| compound | space group | case | functional | electronic band gap from the Hammer–Hansen–Nørskov (RPBE) functional [eV] |
|---|---|---|---|---|
| CuMg4O5 | Pnnm | compare: mixture | RPBE | 0.65 |
| W2MoAu2Si5 | Pmmn | compare: mixture | RPBE | 0.00 |